First-principles data

Q: What does DD-r2SCAN give for a defect pair of an oxygen vacancy defect and a strontium dopant on a hafnium site in HfO$_{2}$ (Pca2$_{1}$, No. 29) (ground-state structure at each charge state q) (remark: not checked against measurements)?
A: The (1-/2-) defect level above the top of the valence band is 5.42 eV, the pressure coefficient of ε(-1/-2) − E$_{V}$ is 11 meV/GPa and the pressure coefficient of the (-1/-2) transition level relative to the conduction band, as depth below the CBM is 1 meV/GPa.